Simulation summary

formula  space group  case  functional  remark  result
WC-type NbN  P-6m2  +3% biaxial strain in the (0001) plane  LAK  -  density of states within about 0.2 eV of the Fermi level 0.081 states/eV per atom
tetragonal Pb2CGe  P-4m2  -  DFT (LDA)  -  density of states within about 0.2 eV of the Fermi level 0.305 states/eV per atom
orthorhombic NiCuGe2  Pnnm  -  RPBE  -  density of states within about 0.2 eV of the Fermi level 0.420 states/eV per atom
rhombohedral ordered Zr0.4Hf0.6  R-3m  -  DFT-PBEsol  -  density of states within about 0.2 eV of the Fermi level 1.710 states/eV per atom
orthorhombic ordered W0.5Mo0.5  Cmmm  -  SCAN  -  density of states within about 0.2 eV of the Fermi level 0.475 states/eV per atom; mean Fermi velocity 8.551 10⁵ m/s; energy relative to the Ama2 structure -111.3 meV/atom
TiWC2  Pmm2  -  AM05  -  density of states within about 0.2 eV of the Fermi level 0.836 states/eV per atom; mean Fermi velocity 2.655 10⁵ m/s
SiC  P-6m2  -  GFN1-xTB (tight binding)  -  density of states within about 0.2 eV of the Fermi level 0.402 states/eV per atom; mean Fermi velocity 5.727 10⁵ m/s; energy relative to the P63/mmc structure 943.4 meV/atom
Zr2Cu  I4/mcm  -  LAK  -  density of states within about 0.2 eV of the Fermi level 1.141 states/eV per atom
BaAlSi  P-6m2  -  AM05  -  density of states within about 0.2 eV of the Fermi level 0.571 states/eV per atom; mean Fermi velocity 4.230 10⁵ m/s
trigonal HfTaAlC  P-3m1  -  DFT (LDA)  -  density of states within about 0.2 eV of the Fermi level 0.312 states/eV per atom
tetragonal Sr2Ti2Sb2OF2  I4/mmm  +0.5% biaxial strain in the (001) plane  DFT-PBE  -  density of states within about 0.2 eV of the Fermi level 0.402 states/eV per atom; energy relative to the unstrained cell 0.396 meV/atom; mean in-plane stress, positive in tension 0.722 GPa
Nb2W2Mo  Cm  +3% biaxial strain in the (001) plane, other dimensions held  DFT (LDA)  -  density of states within about 0.2 eV of the Fermi level 0.549 states/eV per atom
hexagonal LaRh3Ga2  P6/mmm  -1% biaxial strain in the (0001) plane  DFT-PBE  doubtful: the k-mesh, or the interpolation on it, may be too coarse  density of states within about 0.2 eV of the Fermi level 0.594 states/eV per atom
tetragonal RuTa4  I4/mmm  at 3 GPa  DFT-PBEsol  -  density of states within about 0.2 eV of the Fermi level 0.576 states/eV per atom
TiSi  Cmmm  +0.8% biaxial strain in the (010) plane  DFT-PBEsol  -  density of states within about 0.2 eV of the Fermi level 0.527 states/eV per atom; energy relative to the unstrained cell 1.130 meV/atom; mean in-plane stress, positive in tension 1.747 GPa
monoclinic LiNbS3  C2/m  at 16 GPa  optB86b-vdW  -  density of states within about 0.2 eV of the Fermi level 0.212 states/eV per atom